Computed values

r2SCAN meta-GGA predicts that Pd on Si's site in 4H-SiC (space group P63mc) (on the hexagonal site of Si, net spin 1 μB at charge +1 and 2 μB at charge 0) (remark: from an extrapolated curve; such barriers missed their lab check, and real ones can be far lower) has a classical capture barrier from the configuration-coordinate curves (hole capture at charge 0) of 0.23 eV.
DD-r2SCAN gives O at an interstitial site paired with Se at a substitutional site (O_i–Se_Si) in diamond cubic elemental silicon (space group Fd-3m) (net spin 1 μB at charge +1 and 0 μB at charge 0) (remark: from an extrapolated curve; such barriers missed their lab check, and real ones can be far lower) a classical capture barrier from the configuration-coordinate curves (electron capture at charge +1) of 0.77 eV.
DD-r2SCAN gives Hf at a substitutional site (Hf_C) in cubic carbon (space group Fd-3m) (net spin 0 μB at charge 0 and 1 μB at charge -1) (remark: the carrier changes its orbital on the way; from an extrapolated curve; such barriers missed their lab check, and real ones can be far lower) a classical capture barrier from the configuration-coordinate curves (electron capture at charge 0) of 0.04 eV.
HISS predicts that Ag on Ga's site in wurtzite GaN (space group P63mc) (net spin 3 μB at charge +1 and 2 μB at charge 0) (remark: such barriers missed their lab check, and real ones can be far lower) has a classical capture barrier from the configuration-coordinate curves (hole capture at charge 0) of 0.22 eV and a Marcus capture barrier (hole capture at charge 0) of 0.19 eV.
DD-r2SCAN gives an O-site vacancy paired with a substitutional F impurity at the O site (V_O–F_O) in m-hafnium(IV) oxide (on the O site with 4 Hf neighbours at a mean 2.20 Å and the O site with 3 Hf neighbours at a mean 2.08 Å, net spin 0 μB at charge -1 and 1 μB at charge -2) (remark: a lower electronic state was found; from an extrapolated curve; such barriers missed their lab check, and real ones can be far lower) a classical capture barrier from the configuration-coordinate curves (electron capture at charge -1) of 0.03 eV and a Marcus capture barrier (electron capture at charge -1) of 0.03 eV.
HSE06 hybrid DFT gives a substitutional Ag impurity at the Ti site (Ag_Ti) in rutile titanium(IV) oxide (net spin 0 μB at charge +1 and 1 μB at charge 0) (remark: the same atoms are lower as another defect; depends on the cell's size; from an extrapolated curve; such barriers missed their lab check, and real ones can be far lower) a classical capture barrier from the configuration-coordinate curves (electron capture at charge +1) of 0.90 eV.
HSE06 hybrid DFT predicts that Zn on In's site in InGaZnO4 (space group P2/m) (with its cations ordered, on the In site with 6 O neighbours at a mean 2.19 Å, net spin 2 μB at charge +1 and 1 μB at charge 0) (remark: such barriers missed their lab check, and real ones can be far lower) has a classical capture barrier from the configuration-coordinate curves (electron capture at charge +1) of 1.66 eV and a classical capture barrier from the configuration-coordinate curves (hole capture at charge 0) of 0.08 eV.
HSE06 hybrid DFT gives a substitutional Se impurity at the O site (Se_O) in α-quartz silicon(IV) oxide (net spin 1 μB at charge -1 and 0 μB at charge -2, in a metastable form at charge -2) (remark: one charge is never the lowest (negative U); it has rearranged away from the named sites; one vibration describes it poorly; such barriers missed their lab check, and real ones can be far lower) a classical capture barrier from the configuration-coordinate curves (electron capture at charge -1) of 0.92 eV and a Marcus capture barrier (electron capture at charge -1) of 0.45 eV.